Calculated properties

Q: What does rev-vdW-DF2//r²SCAN+rVV10 give for the reaction Mo(cht)(CO)3 → Mo(cht)(CO)2* + CO (Mo(cht)(CO)3 = tricarbonyl(cycloheptatriene)molybdenum) at a full inhibitor layer of ethanol (bound by EtOH + OH* → C2H5O* + H2O; 5.4 per nm²), less one molecule per cell, on a-Al2O3 slab with 7.2 surface OH per nm² (lateral cell area: 1.11 nm²) (remark: not checked against measurements; from a constrained structure, not a true saddle; one patch of a glass that a learned potential made; the slab has a lower form)?
A: The transition-state energy (relative to the separated reactants) is 2.63 eV, the activation barrier (from the adsorbed state) is 3.47 eV and the shift of the transition-state energy by the inhibitor (inhibited less uninhibited surface, each at its best site) is 2.20 eV.

Q: What does LDA on r²SCAN+rVV10 geometries give for a BaTiO3(001) thin-film capacitor (polar tetragonal P4mm phase) with Ir-terminated IrAl(001) electrodes at zero bias (short circuit) (16 cation planes thick, ending in TiO2 below and BaO above, CsCl-type IrAl strained to fit the film, abrupt single-domain model) (remark: not checked against measurements; the electrode is strained by up to 6.2%)?
A: The energy difference between the polarities (polarized up minus down) is -0.13 J/m².

Q: What does optB88-vdW//rev-vdW-DF2 give for the dissociation of adsorbed CH2CH into adsorbed CH2C and H on Ru(10-11) (remark: not checked against measurements)?
A: The reaction energy (each species adsorbed separately) is -0.56 eV.

Task: estimate the r²SCAN+rVV10 result for AbA-BcB-AbA-BcB-stacked 4-layer MoS2 (stacking read from the bottom up, capitals denote anions, perpendicular displacement field D/ε0, positive from bottom to top, ions clamped, steps taken as upper minus lower vacuum with the bare field's potential drop subtracted) (remark: not checked against measurements).
Answer: electrostatic potential step at -2 V/nm -4167.5 mV, electrostatic potential step at -1 V/nm -2111.2 mV, electrostatic potential step at -0.4 V/nm -876.9 mV, electrostatic potential step at 0 V/nm -54.4 mV, electrostatic potential step at 0.4 V/nm 768.2 mV and electrostatic potential step at 1 V/nm 2001.7 mV